DFT results

r2SCAN meta-GGA gives amorphous Sc2O3 with one added Co atom (charge +1, Fermi level at mid-gap, mean over cells' lowest sites) (remark: not checked against measurements; a learned potential made the glass) a solution energy with respect to elemental bulk Co of 1.04 eV and an incorporation energy relative to an isolated Co atom of -3.59 eV.
r2SCAN meta-GGA gives amorphous Ta50Si20N30 with one added Na atom (relaxed from the largest voids, mean over sites) (remark: not checked against measurements; a learned potential made the glass; an estimate, as the glass settled further at some sites) a solution energy with respect to elemental bulk Na of 1.19 eV.
PBEsol on r²SCAN geometries predicts that amorphous LaAlO3 with one added Sn atom (charge +3, Fermi level at mid-gap, mean over cells' lowest sites) (remark: not checked against measurements; a learned potential made the glass) has a solution energy with respect to elemental bulk Sn of 1.64 eV and an incorporation energy relative to an isolated Sn atom of -1.93 eV.
r2SCAN meta-GGA gives an extra Y atom in amorphous NbN (relaxed from the largest voids, mean over sites) (remark: not checked against measurements; a learned potential made the glass; the glass settled further at some sites) a solution energy with respect to elemental bulk Y of -1.20 eV.
optB86b-vdW on r²SCAN geometries gives the point defect Zn_Hf in hexagonal hafnium diboride (space group P6/mmm) (rich limits set by the pure elements or spontaneous vacancies, ignoring other compounds) (remark: not checked against measurements; may not be converged with the cell's size) a Zn impurity formation energy in the Hf-rich limit, referenced to bulk Zn of 4.59 eV and a Zn impurity formation energy in the B-rich limit, referenced to bulk Zn of 1.47 eV.
r2SCAN meta-GGA gives the point defect Ir_i in hexagonal tantalum disilicide (space group P6_222) (remark: not checked against measurements) an Ir defect formation energy (reference: elemental bulk Ir) of 2.59 eV.
optB86b-vdW on r²SCAN geometries gives the point defect Fe_Zr in cubic zirconium mononitride (space group Fm-3m) (remark: not checked against measurements) a solution energy of Fe relative to bulk Fe and bulk Zr of 3.94 eV.
rev-vdW-DF2 on r²SCAN+rVV10 geometries gives one He atom in x = 1.5 composition of a-SiOₓ modeled by Si44O66 (at one cell's lowest site, centred 3.02 Å from the nearest atom of the undisturbed glass, closest contact He to O 3.03 Å) (remark: not checked against measurements; the glass is a bond-switching model) an incorporation energy E_inc (free-gas reference, negative means bound) of -0.05 eV.
RPBE on r²SCAN geometries predicts that amorphous Cu50Zr50 with one added Li atom (relaxed from the largest voids, mean over sites) (remark: not checked against measurements; a learned potential made the glass) has a solution energy with respect to elemental bulk Li of 0.69 eV and a solution energy at the saddle point of the lowest-barrier hop, relative to bulk Li of 1.26 eV.
PBEsol on r²SCAN geometries gives amorphous W2N with one added Rh atom (relaxed from the largest voids, mean over sites) (remark: not checked against measurements; a learned potential made the glass; the glass settled further at some sites; an estimate, as the glass settled further at some sites) a solution energy with respect to elemental bulk Rh of -0.17 eV.
PBEsol on rescaled r²SCAN geometries gives iodine trapped by the titanium vacancy in orthorhombic titanium disilicide (space group Cmcm) (I next to 10 Si and 3 Ti, one Si atom moved from its own site to a site of Ti, including the vacancy's formation, I taken from HI with release of H2, removed Ti referred to the pure element) (remark: not checked against measurements) an E_sol (no ZPE) of 7.63 eV and a solution energy with zero-point vibrational energy (ZPVE) evaluated at the r2SCAN level of 7.65 eV.
r2SCAN meta-GGA gives the point defect H_i in hexagonal niobium disilicide (space group P6_222) (most stable site, H next to 2 Si and 2 Nb, H taken from H2 gas) (remark: not checked against measurements) an E_sol (no ZPE) of 0.78 eV and a solution energy E_sol including zero-point energy of 0.85 eV.
RPBE on r²SCAN geometries predicts that amorphous Cu50Zr50 with one added Ga atom (relaxed from the largest voids, mean over sites) (remark: not checked against measurements; a learned potential made the glass) has a solution energy with respect to elemental bulk Ga of -0.49 eV.
HSE06 on r²SCAN geometries predicts that amorphous HfSiO4 with one added Ti atom (charge 0, mean over cells' lowest sites) (remark: not checked against measurements; a learned potential made the glass) has an incorporation energy relative to an isolated Ti atom of -3.74 eV.
r²SCAN+rVV10 on rescaled r²SCAN geometries gives carbon trapped by the nitrogen vacancy in tetragonal Ta4N5 (space group I4/m) (the lowest of the inequivalent N sites, C next to 5 Ta, including the vacancy's formation, C taken from CH4 with release of H2, removed N referred to the pure element) (remark: not checked against measurements) an E_sol (no ZPE) of 2.62 eV and a solution energy with zero-point vibrational energy (ZPVE) evaluated at the r2SCAN level of 2.08 eV.
RPBE on r²SCAN geometries gives amorphous W4N with one added La atom (relaxed from the largest voids, mean over sites) (remark: not checked against measurements; a learned potential made the glass) a solution energy with respect to elemental bulk La of 1.73 eV.
r²SCAN+rVV10 on rescaled r²SCAN geometries predicts that H trapped at a vacancy of Ni in NiSi2 (space group Fm-3m) (H next to 2 Si, including the vacancy's formation, H taken from H2 gas, removed Ni referred to the pure element) (remark: not checked against measurements) has an E_sol (no ZPE) of 3.47 eV and a solution energy with zero-point vibrational energy (ZPVE) evaluated at the r2SCAN level of 3.50 eV.
DD-PBE0 on r²SCAN geometries predicts that amorphous La2Si2O7 with one added Mo atom (charge +3, Fermi level at mid-gap, mean over cells' lowest sites) (remark: not checked against measurements; a learned potential made the glass) has an incorporation energy relative to an isolated Mo atom of -5.27 eV.
RPBE on r²SCAN geometries predicts that amorphous Ru37Ta37N26 with one added Zr atom (relaxed from the largest voids, mean over sites) (remark: not checked against measurements; a learned potential made the glass) has a solution energy with respect to elemental bulk Zr of -0.53 eV.
optB86b-vdW on r²SCAN geometries predicts that the point defect Li_Nb in trigonal diniobium nitride (space group P-31m) (rich limits set by the pure elements or spontaneous vacancies, ignoring other compounds) (remark: not checked against measurements) has a Li impurity formation energy in the Nb-rich limit, referenced to bulk Li of 1.26 eV and a Li impurity formation energy in the N-rich limit, referenced to bulk Li of -0.32 eV.
PBE0-D3(BJ) on r²SCAN+rVV10 geometries predicts that one N2 molecule in amorphous La2Si2O7 (at one cell's lowest site, centred 2.59 Å from the nearest atom of the undisturbed glass, closest contact N to O 2.62 Å) (remark: not checked against measurements; a learned potential made the glass; a lower site may be missing) has an incorporation energy E_inc (free-gas reference, negative means bound) of 0.13 eV.
r2SCAN meta-GGA predicts that an interstitial Ag atom in a-SiOₓ (x = 1.5) (charge 0, mean over cells' lowest sites) (remark: not checked against measurements; the glass is a bond-switching model; charge or spin leaves the guest in some cells) has a solution energy with respect to elemental bulk Ag of 2.19 eV and an incorporation energy relative to an isolated Ag atom of -0.68 eV.
optB86b-vdW on r²SCAN geometries gives Sn on Nb's site in NbB2 (space group P6/mmm) (remark: not checked against measurements) a solution energy of Sn relative to bulk Sn and bulk Nb of 6.72 eV.
PBEsol on r²SCAN geometries gives the point defect Au_Al in tetragonal niobium trialuminide (space group I4/mmm) (the lowest of the inequivalent sites) (remark: not checked against measurements) a solution energy of Au relative to bulk Au and bulk Al of 0.12 eV.